Compound & Space group & System & Method & Remark & Result \\
\hline
monoclinic Zr6CN5 & C2/m, monoclinic & uniaxial strain ε = +2% along [010] & revTPSS & - & D(E) averaged from about 0.4 eV below to about 0.4 eV above EF 0.287 states/eV per atom \\
hexagonal scandium cobalt carbide (ScCo2C) & P6222, hexagonal & - & PBEsol & - & D(E) averaged from about 0.4 eV below to about 0.4 eV above EF 0.872 states/eV per atom \\
Ga3Al5N7P & P3m1 & +1.5% shear strain between [1-100] and [0001] & HSE06 & - & D(E) averaged from about 0.4 eV below to about 0.4 eV above EF 0.043 states/eV per atom \\
tetragonal intermetallic TaTiW2Mo2 & I4/mmm, tetragonal & - & vdW-DF-cx & - & D(E) averaged from about 0.4 eV below to about 0.4 eV above EF 0.794 states/eV per atom \\
In5AsAlP7 & R3m & - & SG4 & - & D(E) averaged from about 0.4 eV below to about 0.4 eV above EF 0.152 states/eV per atom \\
tetragonal intermetallic Zr4Ti4ZnAg3 & I4mm, tetragonal & - & SOGGA & - & D(E) averaged from about 0.4 eV below to about 0.4 eV above EF 0.915 states/eV per atom \\
orthorhombic Hf3TaSiGe & Aem2, orthorhombic & - & r²SCAN & - & D(E) averaged from about 0.4 eV below to about 0.4 eV above EF 0.385 states/eV per atom; energy per atom referenced to the C2 atomic arrangement -2.824 meV per atom \\
Pt2Ni2AgRu3 & P1 & - & HSE06 & doubtful: the average over energy may be far from the value at the Fermi level itself, and can even change the other way & D(E) averaged from about 0.4 eV below to about 0.4 eV above EF 0.831 states/eV per atom \\
monoclinic zirconium niobium vanadium nitride (ZrNb2VN4) & P2/m, monoclinic & FM & PBEsol & - & D(E) averaged from about 0.4 eV below to about 0.4 eV above EF 0.570 states/eV per atom; spin polarization P close to the Fermi level 15.56 %; largest local magnetic moment (spin contribution) 0.603 μB \\
monoclinic Ca6SiGe5 & C2, monoclinic & - & r²SCAN & - & D(E) averaged from about 0.4 eV below to about 0.4 eV above EF 0.377 states/eV per atom \\
trigonal calcium iron niobium oxide (Ca3FeNb2O9) & P-3m1, trigonal & at a pressure of 3 GPa & MS-B86bl & doubtful: the run may have ended in a false, metastable or unconverged electronic or spin state & D(E) averaged from about 0.4 eV below to about 0.4 eV above EF 0.354 states/eV per atom; spin polarization P close to the Fermi level -4.61 %; largest local magnetic moment (spin contribution) 2.363 μB \\
tetragonal intermetallic Fe3CoPd2Ni6 & P4mm, tetragonal & under biaxial strain of +1% in the (110) plane & PBEsol & - & D(E) averaged from about 0.4 eV below to about 0.4 eV above EF 0.852 states/eV per atom; spin polarization P close to the Fermi level -57.33 %; largest local magnetic moment (spin contribution) 2.993 μB; energy relative to the unstrained structure 3.091 meV per atom; direction-averaged in-plane stress σip (positive for tension) 4.260 GPa \\
TiRu6Si5 & Cmmm & +0.5% uniaxial strain along [010] & r²SCAN & - & D(E) averaged from about 0.4 eV below to about 0.4 eV above EF 0.166 states/eV per atom; energy relative to the unstrained structure 0.293 meV per atom; uniaxial tensile stress (negative in compression) 1.487 GPa \\
MnO4 & P2/m & spins ferromagnetic & r2SCAN+D3(BJ) & - & D(E) averaged from about 0.4 eV below to about 0.4 eV above EF 0.115 states/eV per atom; spin polarization P close to the Fermi level 99.18 %; largest local magnetic moment (spin contribution) 2.664 μB \\
orthorhombic Ir2BC3 & Fmm2, orthorhombic & - & r²SCAN & doubtful: the cell isn't fully relaxed & D(E) averaged from about 0.4 eV below to about 0.4 eV above EF 0.186 states/eV per atom \\
orthorhombic intermetallic RhNiCu2Al4 & Amm2, orthorhombic & - & HSE06 & - & D(E) averaged from about 0.4 eV below to about 0.4 eV above EF 0.235 states/eV per atom \\
FeAlGe & Pnma & - & WC & - & D(E) averaged from about 0.4 eV below to about 0.4 eV above EF 0.270 states/eV per atom; spin polarization P close to the Fermi level 38.12 %; largest local magnetic moment (spin contribution) 1.128 μB \\
hexagonal intermetallic ZrAuGa & P-6m2, hexagonal & - & HSEsol & - & D(E) averaged from about 0.4 eV below to about 0.4 eV above EF 0.226 states/eV per atom \\
monoclinic Li2Sn3SiTe6 & C2/m, monoclinic & - & PBEsol & - & D(E) averaged from about 0.4 eV below to about 0.4 eV above EF 0.358 states/eV per atom \\
orthorhombic NbMoWReSe8 & Pmm2, orthorhombic & under biaxial strain of +1.5% in the (010) plane & HSE06+D3(BJ) & - & D(E) averaged from about 0.4 eV below to about 0.4 eV above EF 0.258 states/eV per atom; energy relative to the unstrained structure 5.398 meV per atom; direction-averaged in-plane stress σip (positive for tension) 3.086 GPa \\
ZrNiRh2 & Pmmm & - & HLE17 & - & D(E) averaged from about 0.4 eV below to about 0.4 eV above EF 1.030 states/eV per atom \\
BaCa2Ag3O6 & C2/m & on the lattice of BaSr2Ag3O6 & PBEsol & - & D(E) averaged from about 0.4 eV below to about 0.4 eV above EF 0.177 states/eV per atom \\
orthorhombic Ag2InSbSe4 & Fmmm, orthorhombic & - & PBEsol & - & D(E) averaged from about 0.4 eV below to about 0.4 eV above EF 0.417 states/eV per atom; energy per atom referenced to the I-4m2 atomic arrangement 41.31 meV per atom \\
tetragonal intermetallic ScTiHf2Pd12 & I4/mmm, tetragonal & uniaxial strain ε = -1.5% along [100] & SOGGA & - & D(E) averaged from about 0.4 eV below to about 0.4 eV above EF 0.192 states/eV per atom; energy relative to the unstrained structure 3.036 meV per atom; uniaxial tensile stress (negative in compression) -4.441 GPa \\
trigonal gold copper bromide (AuCuBr6) & P3, trigonal & - & mBEEF & - & D(E) averaged from about 0.4 eV below to about 0.4 eV above EF 0.628 states/eV per atom \\
tetragonal barium copper sulfide (BaCu2S4) & I41/a, tetragonal & - & PBEsol & doubtful: it relaxed to a cell whose proportions differ from the given one's by over 8% & D(E) averaged from about 0.4 eV below to about 0.4 eV above EF 0.377 states/eV per atom \\
monoclinic hafnium titanium rhodium silicide (Hf3TiRh4Si4) & Cc, monoclinic & - & r²SCAN & - & D(E) averaged from about 0.4 eV below to about 0.4 eV above EF 0.606 states/eV per atom; energy per atom referenced to the Pm atomic arrangement 1.410 meV per atom \\
rhombohedral tin lead silicide (Sn7Pb2Si5) & R3m, rhombohedral & cell parameters taken from Sn7Ge2Si5 & PBEsol & - & D(E) averaged from about 0.4 eV below to about 0.4 eV above EF 0.187 states/eV per atom \\
hexagonal NbMo3S4Se4 & P-6m2, hexagonal & - & rev-vdW-DF2 & - & D(E) averaged from about 0.4 eV below to about 0.4 eV above EF 0.241 states/eV per atom \\
cubic copper aluminate & Fd-3m, cubic & uniaxial strain ε = +0.5% along [001] & r²SCAN & - & D(E) averaged from about 0.4 eV below to about 0.4 eV above EF 0.408 states/eV per atom; spin polarization P close to the Fermi level -96.72 %; largest local magnetic moment (spin contribution) 0.668 μB; energy relative to the unstrained structure -0.449 meV per atom; uniaxial tensile stress (negative in compression) -1.328 GPa \\
trigonal B3NAs2 & P3m1, trigonal & - & MS1 & - & D(E) averaged from about 0.4 eV below to about 0.4 eV above EF 0.016 states/eV per atom \\
WCoGe & Pnma & - & PBEsol & - & D(E) averaged from about 0.4 eV below to about 0.4 eV above EF 0.737 states/eV per atom \\